Computed values

| Crystal | Symmetry | Method | Remark | Magnetic moment [μ_B/atom] |
|---|---|---|---|---|
| Bi2O3 | C2/c | DFT (PBE) | - | 0.00 |
| SrCuScS3 | Cmcm | HSEsol | - | 0.00 |
| LiAlSeBr2 | Cc | DFT (r2SCAN) | - | 0.00 |
| Tl2PdF6 | P-3m1 | DFT (r2SCAN) | - | 0.00 |
| Rb2NaOsO6 | P4mm | DFT (r2SCAN) | the magnetic order is undecided | 0.10 |
| Rb2MgHgF6 | P4/mmm | DFT (r2SCAN) | - | 0.00 |
| AlPO4 | P2/c | DFT (r2SCAN) | - | 0.00 |
| orthorhombic Na2CrO4 | - | PBE+U | - | 0.00 |
| TlGa4As2P3 | C2 | r2SCAN+rVV10 | - | 0.00 |
| ErPtSi | P-62m | DFT (PBE) | 4f moments left out | 0.00 |
| LiMo3AsS5 | Cm | DFT (r2SCAN) | - | 0.00 |
| MnCu6In | R-3m | DFT (r2SCAN) | - | 0.55 |
| Cs2MnSnCl6 | Fm-3m | r2SCAN+U | - | 0.00 |
| Mn2Fe2Ge | Cmcm | DFT (r2SCAN) | - | 0.00 |
| NaSrCrH6 | F-43m | DFT (r2SCAN) | - | 0.00 |
| YNiB | P6_3/mmc | DFT (PBE) | - | 0.00 |
| Mg3Au2In3 | P4/mmm | DFT (PBE) | - | 0.00 |
| MgBe3H8 | P-4 | DFT (r2SCAN) | - | 0.00 |
| Sc2ZrS5 | C2/m | r2SCAN+D3 | - | 0.00 |
| CuP2 | Pca21 | hybrid DFT (HSE06) | - | 0.00 |
| Cs7Sn2Cl11 | Pmm2 | r2SCAN+rVV10 | - | 0.00 |
| Na2ZnSnS4 | I-4 | hybrid DFT (HSE06) | - | 0.00 |
| FeAlO2(OH)2 | Pm | DFT (r2SCAN) | - | 0.00 |
| CuI | Fm-3m | r2SCAN+rVV10 | - | 0.00 |